At the ωB97X-D3(BJ) level, the transition state of the gas-phase abstraction Ru(MeCp)2 + H → Ru(cyclo[C(CH2)CHCHCHCH])(MeCp) + H2 (reaction path with 2S+1 = 2) shows a d(C–H) of the breaking bond of 1.34 angstrom, a Mayer bond order (MBO) of the C–H bond being broken of 0.49, a forming H–H bond length of 0.95 angstrom and a Mayer bond-order index for the developing H-H bond of 0.49. According to ωB97X-D3(BJ), the product complex of the gas-phase abstraction Al(CH3)2Cl + NH2 → Al(CH2)(CH3)Cl + NH3 (doublet) has a length of the C–H bond that is cleaved in the reaction of 3.38 angstrom, a C-H Mayer bond order (bond broken by the reaction) of 0.00, a nitrogen–hydrogen distance for the bond that the reaction forms of 1.02 angstrom and a Mayer bond index of the N-H bond that the reaction creates of 0.96. At the ωB97X-D3(BJ) level, the transition state of the gas-phase abstraction Ru(C2H5)Cp(CO)2 + O → Ru(C2H4)Cp(CO)2 + OH (triplet pathway) shows a d(C–H) of the breaking bond of 1.23 angstrom, a Mayer bond order (MBO) of the C–H bond being broken of 0.67, an incipient O–H bond distance of 1.32 angstrom and a Mayer bond order of the forming O-H bond of 0.38. According to ωB97X-D3(BJ), the gas-phase abstraction Ir(EtCp)(CO)2 + Cl → Ir(cyclo[C(CH2CH2)CHCHCHCH])(CO)2 + HCl has an internuclear separation of the reacting C–H bond in the first reactant of 1.10 angstrom, a BO_Mayer(C–H) of the reacting bond in reactant 1 of 0.97, a Hirshfeld partial charge on the Ir atom of the first reactant of 0.04 e and a Hirshfeld charge q(C) at the first reactant's reaction site of -0.12 e.